Simulation summary

## YSi [P21/m]
r²SCAN results
states at the Fermi level: 0.45 per eV per atom

## SnS2O6F2 [P21/c]
r²SCAN results
r2SCAN gap without the coupling: 4.81 eV